{"formula": "HfTa8Al", "sg": "C2/m", "xc": "DFT (r2SCAN)", "G [GPa]": 44, "Young's modulus of elasticity [GPa]": 121}
{"formula": "La4Si2PO8Cl", "sg": "P21/m", "xc": "DFT (r2SCAN)", "G [GPa]": 48, "Young's modulus of elasticity [GPa]": 118}